In4NP2As (C2, #5) | optPBE-vdW (remark: doubtful: it includes the strain energy of another functional's geometry) | energy relative to the Pmm2 order with 29% unlike pairs -26.28 meV/atom